Computed values

the transition state of the gas-phase protolysis TaCp(CO)4 + HCl → TaCl(CO)4 + CpH, singlet path by ωB97X-D3(BJ) => length of the breaking Ta–C bond 2.37 Å, Mayer bond order for the Ta-C bond being cleaved 1.73, length of the breaking H–Cl bond 1.91 Å, Mayer bond order for the H-Cl bond being cleaved 0.28, Ta···Cl separation in the nascent bond 3.39 Å, MBO of the forming Ta–Cl bond 0.26